First-principles data

BaSrZr2O6 (space group P4/mmm) by GGA-PBE -> computed band gap 3.23 eV
LiPb2C4 (space group Amm2) by r²SCAN (remark: doubtful: it includes the strain energy of another functional's geometry) -> formation energy 0.65 eV/atom